DFT results

formula	space group	method	result
PS3Sb	Pmn2_1	r²SCAN+D3(BJ)	average distance between P and its 3 nearest neighbours 2.273 Å
AgAuO4P2	Pm	r²SCAN+D3(BJ)	average distance between P and its 3 nearest neighbours 1.621 Å
AsBaCaPSn	Cmc2_1	DFT-HSE06	average distance between P and its 3 nearest neighbours 2.738 Å
AsP3Sb2	Cm	r²SCAN+D3(BJ)	average distance between P and its 3 nearest neighbours 2.372 Å; average distance between Sb and its 3 nearest neighbours 2.604 Å
ordered CaPdAs0.75P0.25	Fmm2	DFT-r2SCAN	average distance between P and its 3 nearest neighbours 2.336 Å